When interstitial vanadium (V, which isn't a vacancy) in diamond-cubic Ge (Fd-3m) (at the measured lattice, charge +2, spin 3/2, about Td symmetry, nucleus: Ge with 4 Ge at 2.44 to 2.52 Å and 1 V at 2.58 Å, 2.58 Å from the atom with the most spin, mean of 4 alike) is calculated with DD-PBE0 on HSE06 geometries (remark: the isotropic part lacks core polarization), the ⁷³Ge isotropic HF parameter a is 4.10 MHz and the ⁷³Ge dipolar hyperfine constant T (A∥ = a_iso + 2T) is 0.18 MHz.

When an In atom (bonded to 5 O and 1 H; to 6 O without the defect; 1.95 Å from the defect) at an O vacancy holding two H (charge 0; as two H on metals; the missing O was bonded to 3 In and 1 Ga; nearest metals Ga at 2.1 Å, In at 2.2 Å, In at 2.2 Å, In at 2.3 Å and In at 3.6 Å) in amorphous indium gallium oxide with an atomic In:Ga ratio of 3:1 is calculated with LAK on r2SCAN geometries (remark: such values missed their lab check, which had only other elements; a learned potential made the glass), the ¹¹⁵In nuclear quadrupole coupling constant (C_Q) is 91 MHz.

When the reaction Ge-Ge + H2O → Ge-OH + H-Ge of one molecule with one Ge-Ge bond in GeSe in the amorphous state (at one 2.47 Å bond picked as typical, with the attacked Ge bonded to 2 Se and 2 Ge, and the leaving Ge to 2 Se and 2 Ge at angles of 91°, 102° and 151° to the bond) is calculated with r2SCAN+rVV10 (remark: barely checked against measurements; a learned potential made the glass; probably about 0.2 eV too low, to judge by coupled cluster on molecules), the transition state energy E_TS (referenced to the free gas and pristine glass) is 1.89 eV and the ΔE‡ relative to the molecule's lowest minimum beside the bond is 2.42 eV.

We ran RPBE//rev-vdW-DF2 on the reaction Ru(dmbd)(CO)3* → Ru(CO)3* + dmbd* on Al-terminated RuAl(100) precovered with 4.3 C2H5 per nm² (1.61 nm² cell, dmbd: 2,3-dimethylbutadiene) (remark: a lower path may have been missed; DFT didn't follow the whole path; the reactant is unbound in this method, so this means little) and found that its energy barrier for the surface reaction from the adsorbed initial state is 2.78 eV.